Calculated properties

the (100) GaPt4Zn3 surface [I4/mmm] (film thickness 8.0 Å) was studied in r²SCAN, where its mean nearest-neighbour distance equals 2.614 Å, its distance between the top and bottom atomic planes of the slab equals 6.697 Å and its shortest interatomic distance d_min equals 2.535 Å.

Within r²SCAN+SOC, the (11-20) surface of Ta2AlC MAX phase [P63/mmc] (7.7 Å film) is found to have an electron work function of 3.81 eV.

Within r²SCAN, a neutral native Bi interstitial in Bi2Cs2MgSr [P-4m2] (simulation box of 24 atoms) is found to have a total spin magnetic moment of the cell of 1 μ_B and a maximum site-projected spin moment of 0.187 μ_B.

Substitutional Si on the C site (next to 1 Al) in Al3C4Y5 [P4/mbm] (on 1 of 16 sublattice sites) was studied in HISS, where its DOS near E_F (about ±0.4 eV) equals 0.207 states/eV per atom.

Within GGA-PBEsol, the (110) Mo3V surface [Fm-3m] (film thickness 8.7 Å) is found to have an electron work function of 4.69 eV.

Cr substituting for Fe in D019 Fe3Ge [P63/mmc] (1 in 18) was studied in GGA-PBEsol, where its DOS near E_F (about ±0.4 eV) equals 0.916 states/eV per atom, its electron spin polarization in an energy window around E_F equals -15.30 %, its total spin magnetic moment of the cell equals 34.63 μ_B and its maximum site-projected spin moment equals 2.119 μ_B.

ordered Ba0.75Ca0.25 [P4/mmm] was studied in r²SCAN, where its DOS near E_F (about ±0.2 eV) equals 1.446 states/eV per atom.

Within r²SCAN, an ultrathin sheet of FGaS [Pnnm] (2-layer slab) (remark: doubtful) is found to have a hole effective mass m_h* harmonically averaged over directions of 3.157 m0.

Within rVV10, NiTe [R3m] is found to have a DOS near E_F (about ±0.2 eV) of 0.739 states/eV per atom and a mean Fermi velocity ⟨v_F⟩ of 4.473 10⁵ m/s.

A neutral Sr-site vacancy in MgOSr3 [Pm-3m] (40 atoms per supercell, pure elements as reference) was studied in LAK (remark: doubtful: it includes the strain energy of another functional's geometry), where its energy of formation equals 1.25 eV.

Substitutional vanadium on the Ti site in AlCo5NbTi [P4/mmm] (on 1 of 4 sublattice sites) was studied in GGA-PBEsol, where its substitution energy equals 0.72 eV.

the (010) GeRhZr surface [Pnma] (film thickness 4.0 Å) was studied in DFT-LDA (remark: doubtful: the average over energy may be far from the value at the Fermi level itself, and can even change the other way), where its DOS near E_F (about ±0.2 eV) equals 0.834 states/eV per atom.